formula	symmetry	system	functional	remark	result
Hf5Ru4Co	P4/mmm	-	HSE12s	-	density of states N(E) averaged over approximately EF ± 0.2 eV 0.226 states/eV per atom
RbAg3I6	Cmmm, #65	-	r²SCAN	-	density of states N(E) averaged over approximately EF ± 0.2 eV 0.375 states/eV per atom
InGa4P2N2Sb	Cm, #8	at 2.5 gigapascals	mBEEF	-	density of states N(E) averaged over approximately EF ± 0.2 eV 0.105 states/eV per atom
MgRh4Al3	Cmmm, #65	biaxially strained by +1.5% in the (001) plane, cell otherwise fixed	PBEsol	-	density of states N(E) averaged over approximately EF ± 0.2 eV 0.186 states/eV per atom; strain-induced change in total energy 7.639 meV per atom; ⟨σ∥⟩ (tension positive) 6.134 GPa
Sc4SSe5	C2/m, #12	+0.8% axial strain in the [100] direction	r²SCAN	-	density of states N(E) averaged over approximately EF ± 0.2 eV 0.059 states/eV per atom; strain-induced change in total energy 0.426 meV per atom; uniaxial stress (tension positive) 0.769 GPa
TiOsFeAl	F-43m, #216	biaxially strained by +3.6% in the (001) plane, cell otherwise fixed	PBEsol	-	density of states N(E) averaged over approximately EF ± 0.2 eV 0.824 states/eV per atom; mean magnitude of the group velocity on the Fermi surface 2.424 10⁵ m/s; electron spin polarization in an energy window around EF -70.76 %; largest local spin magnetic moment μ_spin 1.007 Bohr magnetons; magnetocrystalline anisotropy energy E_MCA (positive favors an easy axis) -0.088 meV per atom; MAE density (easy axis if positive) -1.003 MJ/m³
Ca2RuPtO6	C2/m, #12	-	r²SCAN	doubtful	density of states N(E) averaged over approximately EF ± 0.2 eV 0.093 states/eV per atom; electron spin polarization in an energy window around EF -99.12 %
CoNi2Ga	P4/mmm, #123	-3% (001) biaxial strain	AM05	-	density of states N(E) averaged over approximately EF ± 0.2 eV 1.086 states/eV per atom; mean magnitude of the group velocity on the Fermi surface 2.203 10⁵ m/s; electron spin polarization in an energy window around EF -48.62 %; largest local spin magnetic moment μ_spin 1.038 Bohr magnetons; strain-induced change in total energy 16.90 meV per atom; ⟨σ∥⟩ (tension positive) -8.540 GPa
VNi3	P63/mmc	on the lattice of NbNi3	LAK	-	density of states N(E) averaged over approximately EF ± 0.2 eV 0.845 states/eV per atom
CrWTiHf2N5	Imm2, #44	-	BEEF-vdW	-	density of states N(E) averaged over approximately EF ± 0.2 eV 0.401 states/eV per atom; electron spin polarization in an energy window around EF -10.89 %; largest local spin magnetic moment μ_spin 2.126 Bohr magnetons
WGaI6	F-43m, #216	-	SOGGA	-	density of states N(E) averaged over approximately EF ± 0.2 eV 0.749 states/eV per atom
Cs2TaCl4I2	I4/mmm	-	HISS+SOC	doubtful: the average over energy may be far from the value at the Fermi level itself, and can even change the other way	density of states N(E) averaged over approximately EF ± 0.2 eV 0.549 states/eV per atom
MoPd4	I4/m	+3% biaxial strain in the (001) plane, other dimensions held	WC	-	density of states N(E) averaged over approximately EF ± 0.2 eV 0.874 states/eV per atom
MgTiAg4	Cmmm	+1.5% uniaxial strain along [100]	HSE12	-	density of states N(E) averaged over approximately EF ± 0.2 eV 0.298 states/eV per atom; strain-induced change in total energy 2.034 meV per atom; uniaxial stress (tension positive) 2.490 GPa
MgRuCuZn	Pmmm, #47	-	LDA	-	density of states N(E) averaged over approximately EF ± 0.2 eV 0.423 states/eV per atom; mean magnitude of the group velocity on the Fermi surface 4.360 10⁵ m/s
Nb3Cr2	P4/mmm, #123	-	mBEEF	-	density of states N(E) averaged over approximately EF ± 0.2 eV 0.899 states/eV per atom
Hf3Zr3PtCu	R3	-	r²SCAN+rVV10	-	density of states N(E) averaged over approximately EF ± 0.2 eV 1.069 states/eV per atom
tricopper germanide	Pm-3m, #221	-	HSE06	-	density of states N(E) averaged over approximately EF ± 0.2 eV 0.234 states/eV per atom; mean magnitude of the group velocity on the Fermi surface 13.02 10⁵ m/s
Sc2SbS	R-3m, #166	-	PBEsol	-	density of states N(E) averaged over approximately EF ± 0.2 eV 0.474 states/eV per atom; mean magnitude of the group velocity on the Fermi surface 4.722 10⁵ m/s; shear modulus (VRH average) 50.54 GPa; E_Hill 127.2 GPa; elastic stiffness coefficient c11 142.6 GPa; elastic stiffness coefficient c12 43.95 GPa
Ti2Co3Al	P4/mmm	-	PBEsol	-	density of states N(E) averaged over approximately EF ± 0.2 eV 0.777 states/eV per atom; electron spin polarization in an energy window around EF 26.87 %; largest local spin magnetic moment μ_spin 0.848 Bohr magnetons
Hf2RuIr	Fm-3m, #225	-	HSE06	-	density of states N(E) averaged over approximately EF ± 0.2 eV 0.738 states/eV per atom; mean magnitude of the group velocity on the Fermi surface 4.682 10⁵ m/s; elastic stiffness coefficient c11 115.3 GPa; elastic stiffness coefficient c12 266.7 GPa; elastic stiffness coefficient c44 90.27 GPa
MnPt6Ni	P4/mmm, #123	-	LDA	-	density of states N(E) averaged over approximately EF ± 0.2 eV 1.321 states/eV per atom; electron spin polarization in an energy window around EF 11.53 %; largest local spin magnetic moment μ_spin 3.491 Bohr magnetons; magnetocrystalline anisotropy energy E_MCA (positive favors an easy axis) -0.294 meV per atom; MAE density (easy axis if positive) -3.391 MJ/m³; atomic orbital magnetic moment (most magnetic element) 0.065 Bohr magnetons
NbPd2	Immm, #71	biaxially strained by +2.4% in the (001) plane, cell otherwise fixed	r²SCAN+SOC	-	density of states N(E) averaged over approximately EF ± 0.2 eV 0.630 states/eV per atom; mean magnitude of the group velocity on the Fermi surface 5.276 10⁵ m/s; strain-induced change in total energy 25.49 meV per atom; ⟨σ∥⟩ (tension positive) 10.18 GPa
Ta5Mn4Ni	P4/mmm, #123	at 16 gigapascals	LDA	-	density of states N(E) averaged over approximately EF ± 0.2 eV 0.561 states/eV per atom